Calculated properties

BaAu2SiS3Se (C2), C2 ordering, 50% unlike pairs
functional: DFT-r2SCAN
mh* (harmonic average over directions): 0.510 m0
energy relative to the P1 ordering with 50% unlike pairs: -0.676 meV atom⁻¹

Ar (Im-3m), at a pressure of 2 GPa
functional: LDA+SOC
remark: doubtful
mh* (harmonic average over directions): 1.942 m0

RbKCdO2 (I4mm), (001)-plane biaxial strain: -3%
functional: DFT-r2SCAN
mh* (harmonic average over directions): 1.996 m0
median photon energy of the optical transitions: 5.951 eV
energy difference ΔE with respect to the unstrained lattice: 6.353 meV atom⁻¹
mean in-plane stress σ∥ (positive = tensile): -1.404 GPa

Pb5S2SeTe2 (I4mm), (110)-plane biaxial strain: +2.4%, cell clamped out of plane
functional: DFT-PBEsol
remark: doubtful
mh* (harmonic average over directions): 0.316 m0

Cd3HgZn4Se8 (R3m), at a pressure of 4.5 GPa
functional: DFT-PBEsol
remark: doubtful: the gap is so narrow that the bands may be inverted
mh* (harmonic average over directions): 0.160 m0

Au4CdHgBr8 (Amm2)
functional: DFT-PBEsol
remark: doubtful: it relaxed to a cell whose proportions differ from the given one's by over 8%
mh* (harmonic average over directions): 0.854 m0
median photon energy of the optical transitions: 5.291 eV

CS2 (P42/mnm)
functional: TASK
remark: doubtful
mh* (harmonic average over directions): 1.378 m0

C2H6Zn (P21/c)
functional: rVV10
remark: doubtful
mh* (harmonic average over directions): 2.079 m0

Cd3Hg3SSe5 (P3m1)
functional: mTASK
mh* (harmonic average over directions): 0.215 m0

Cs2Li2NiPdSe4 (Pmm2)
functional: DFT-PBEsol
remark: doubtful
mh* (harmonic average over directions): 1.651 m0

C6H14N2 (P21/c), (001)-plane biaxial strain: +2.25%
functional: r2SCAN+D3(BJ)
mh* (harmonic average over directions): 2.254 m0

Bi4Sc4Se8TeS3 (Pm)
functional: rev-vdW-DF2
mh* (harmonic average over directions): 0.552 m0

In2Se5 (Cc), -3% uniaxial strain along [100]
functional: HLE16
mh* (harmonic average over directions): 1.873 m0

CsPbCO3H (P-6m2), at 4.5 GPa
functional: DFT-r2SCAN
mh* (harmonic average over directions): 0.153 m0

Mg2CdHgTe4 (I-4), (001)-plane biaxial strain: -1.5%
functional: DFT-PBEsol
mh* (harmonic average over directions): 0.246 m0
energy difference ΔE with respect to the unstrained lattice: 1.830 meV atom⁻¹
mean in-plane stress σ∥ (positive = tensile): -0.565 GPa

K2NaUBr6 (Fm-3m)
functional: DFT-PBEsol
remark: doubtful: the gap is so narrow that the bands may be inverted
mh* (harmonic average over directions): 6.513 m0

C5H4N2O3Se2 (P-1)
functional: optB88-vdW
remark: doubtful
mh* (harmonic average over directions): 2.526 m0

Mg4ZnCdO6 (C2), +1% uniaxial strain along [010]
functional: DFT-PBEsol
mh* (harmonic average over directions): 0.923 m0
energy difference ΔE with respect to the unstrained lattice: 0.653 meV atom⁻¹
tension-positive uniaxial stress: 2.311 GPa

SnGeSTe (Pm), +3% uniaxial strain along [010], other dimensions held
functional: TPSS
mh* (harmonic average over directions): 0.275 m0

RbK7O4 (Imm2)
functional: DFT-r2SCAN
remark: doubtful
mh* (harmonic average over directions): 3.223 m0

Cu2SiSe3 (Cc), (010)-plane biaxial strain: -2.4%
functional: DFT-r2SCAN
mh* (harmonic average over directions): 0.335 m0
energy difference ΔE with respect to the unstrained lattice: 10.27 meV atom⁻¹
mean in-plane stress σ∥ (positive = tensile): -3.287 GPa

Li2Al2SiS6 (Cc), cell parameters taken from Li2Ga2SiS6
functional: DFT-r2SCAN
remark: doubtful
mh* (harmonic average over directions): 0.993 m0

W2Mo2Se3Te5 (P3m1), (0001)-plane biaxial strain: -4.5%
functional: r2SCAN+rVV10
mh* (harmonic average over directions): 0.554 m0
mean in-plane stress σ∥ (positive = tensile): -9.674 GPa

corundum-type In2O3 (R-3c), -4.5% strain along the [1-100] axis, no transverse cell relaxation
functional: DFT-r2SCAN
remark: doubtful
mh* (harmonic average over directions): 1.317 m0

C14H9I (Pnma), at a pressure of 1.5 GPa
functional: rVV10
remark: doubtful: two programs disagree under rVV10
mh* (harmonic average over directions): 2.203 m0

Ba4ZnO5 (I4)
functional: DFT (LDA)
mh* (harmonic average over directions): 1.563 m0

BaHfSb2O8 (C2/m), (001)-plane biaxial strain: -1.5%
functional: DFT-HSE06
remark: doubtful
mh* (harmonic average over directions): 3.256 m0

Ba2Lu2O5 (C2/m)
functional: DFT-r2SCAN
remark: doubtful
mh* (harmonic average over directions): 1.579 m0

Ba2Sr2Se3Te (I4/mmm), at a pressure of 2 GPa
functional: DFT-PBEsol
mh* (harmonic average over directions): 0.356 m0

chalcopyrite CuBSe2 (I-42d), at a pressure of 12 GPa
functional: SCAN
mh* (harmonic average over directions): 0.377 m0

Ag3CuY4Te8 (P-4)
functional: DFT-PBEsol
remark: doubtful
mh* (harmonic average over directions): 3.728 m0

K2AuCuTe2 (C2/m)
functional: DFT-r2SCAN
mh* (harmonic average over directions): 0.364 m0